{"formula": "ThTeSe", "sg": "Pnma", "xc": "r2SCAN", "bulk modulus B [GPa]": 80}
{"formula": "Rb2GdThO3N", "sg": "Pm", "xc": "r²SCAN+rVV10", "bulk modulus B [GPa]": 83}
{"formula": "Cs7KZr4Ti6Ge6O35Te", "sg": "P1", "xc": "r2SCAN", "bulk modulus B [GPa]": 52}
{"formula": "Li4BeAl6SiO8N4", "sg": "Pmn21", "xc": "r²SCAN+rVV10", "bulk modulus B [GPa]": 131}
{"formula": "B2 IrAl", "sg": "Pm-3m", "xc": "r2SCAN", "bulk modulus B [GPa]": 252}
{"formula": "Sc5Os2O12", "sg": "C2/m", "xc": "r2SCAN", "bulk modulus B [GPa]": 180}
{"formula": "Ni7Pt4Te", "sg": "I4/mmm", "xc": "r2SCAN", "bulk modulus B [GPa]": 79}
{"formula": "cubic Lu2O3", "xc": "r2SCAN", "bulk modulus B [GPa]": 163, "measured": "bulk modulus 139 GPa (293 K)"}
{"formula": "Hf12Al4C7", "sg": "P-3m1", "xc": "r2SCAN", "bulk modulus B [GPa]": 163}
{"formula": "Nb10ZnAl4", "sg": "P42/mnm", "xc": "r2SCAN", "bulk modulus B [GPa]": 167}
{"formula": "HgCd3In5Ga3S16", "sg": "R3m", "xc": "r2SCAN", "bulk modulus B [GPa]": 76}
{"formula": "ZnIn2S4", "sg": "P4122", "xc": "r²SCAN+rVV10", "bulk modulus B [GPa]": 82}